DFT results

hybrid DFT (HSE06) run on Ga2Fr2Sb2O (C2/m, monoclinic) finished: mean atomic volume = 32.2 Å³ per atom
DFT (r2SCAN) run on ZnCr2B (P63/mmc, hexagonal) finished: DOS within ~0.2 eV of E_F = 0.931 states/eV per atom
WC run on K2SiCl6 (Fm-3m) finished: bulk modulus B = 16 GPa
DFT-PBEsol run on InAgTiZr (P4mm, tetragonal) finished: density = 7.993 g/cm3, average nearest-neighbour interatomic distance = 2.890 angstrom, unit cell dimension a = 3.042 angstrom, lattice parameter c = 8.121 angstrom, mean distance d_avg of the 12 nearest atoms from the Ag site = 2.948 angstrom